PET-OMAD-S (machine-learned potential) predicts that ZrTaTi2Si4 in Pmmm (-2.4% biaxial strain in the (100) plane) has a strain energy of 8.986 meV per atom and a mean in-plane stress σ∥ (positive = tensile) of -3.856 GPa.
GGA-PBE gives Cu2NF in P-4m2 (+3% biaxial strain in the (001) plane) (remark: doubtful) a strain energy of 8.946 meV per atom.
PET-OMat-S (machine-learned potential) gives rhombohedral LaBiFe2O6 (lanthanum bismuth iron oxide) in R3 ((0001) biaxial strain, ε = -1.6%) a strain energy of 6.461 meV per atom and a mean in-plane stress σ∥ (positive = tensile) of -5.154 GPa.
GGA-PBE gives cubic TiSrO3 (uniaxial ε_[001] = +3%, ε⊥ = 0) a strain energy of 9.228 meV per atom and an axial stress under uniaxial loading (tensile positive) of 8.056 GPa.
r²SCAN gives tetragonal Tl2TaNbO6 (thallium tantalum niobium oxide) in P4/mmm (+1% uniaxial strain parallel to [110]) (remark: doubtful: it includes the strain energy of another functional's geometry) a strain energy of -0.509 meV per atom.
MEAM (force field) gives rhombohedral CrNi3 intermetallic in R-3m ((0001) biaxial strain, ε = -1.2%) a strain energy of 4.013 meV per atom and a mean in-plane stress σ∥ (positive = tensile) of -4.975 GPa.
MACE-MPA-0 (machine-learned potential) gives monoclinic PdNi7 intermetallic in P2/m ((001) biaxial strain, ε = +1.5%) a strain energy of 6.365 meV per atom and a mean in-plane stress σ∥ (positive = tensile) of 5.656 GPa.
PET-OMat-S (machine-learned potential) gives orthorhombic NiCoGeSi in Pmm2 (uniaxial ε_[001] = +2.4%, ε⊥ = 0) (remark: doubtful: it relaxed to a cell whose proportions differ from the given one's by over 8%) a strain energy of 6.547 meV per atom and an axial stress under uniaxial loading (tensile positive) of 6.961 GPa.